Simulation summary

Within HISS, the tantalum molybdenum antimonide Ta3Mo3Sb2 (R32) is found to have a cell volume per atom of 17 Å^3/atom.

Within LDA, the lanthanum tantalum nickel germanide LaTaNi2Ge2 (P-3m1) is found to have a cell volume per atom of 17 Å^3/atom.